Computed values

monoclinic MoPdSe₆Zr (Cm), nanosheet, number of layers: 1 by rVV10 => N(E) within ~0.2 eV of E_F 0.299 states/eV per atom
MgYNiCu (F-43m), (110) surface, 9.2 Å film by PBEsol (remark: doubtful: the k-mesh, or the interpolation on it, may be too coarse) => N(E) within ~0.2 eV of E_F 0.723 states/eV per atom
rhombohedral Hf₂InN (R3m), (112̄0) face, 9.6 Å thick by r2SCAN => N(E) within ~0.2 eV of E_F 0.477 states/eV per atom
rhombohedral Al₄Cu₂Ti (R3m) by PBEsol => N(E) within ~0.2 eV of E_F 0.499 states/eV per atom
rhombohedral AlCo₂Cu₂ (R3̄m), (101̄1) face, 8.8 Å thick by r2SCAN => N(E) within ~0.2 eV of E_F 0.581 states/eV per atom, spin polarization ratio near the Fermi energy -42.21 %, largest atomic spin magnetic moment 1.874 Bohr magnetons
monoclinic FeS₆Ta₂ (C2/m) by rVV10 => N(E) within ~0.2 eV of E_F 0.326 states/eV per atom, spin polarization ratio near the Fermi energy -54.17 %, largest atomic spin magnetic moment 2.126 Bohr magnetons
tetragonal Ag₅Cu (P4/mmm), (110) face, 4.0 Å thick by PBEsol (remark: doubtful) => N(E) within ~0.2 eV of E_F 0.293 states/eV per atom
cubic Cu₃Pt (Pm3̄m) by r2SCAN (remark: doubtful) => N(E) within ~0.2 eV of E_F 0.446 states/eV per atom